crystal  case  theory  remark  activation energy from the adsorbed reactant [eV]  Ea,app (from the gas-phase reactant) [eV]
the reaction Rh(cod)(Cp)* → Rh(cyclo[CCHCHCHCH])(cod)* + H* on Rh(100)  cod: 1,5-cyclooctadiene  optB88-vdW//rev-vdW-DF2  the same calculation in rev-vdW-DF2 missed its lab check  0.80  -1.16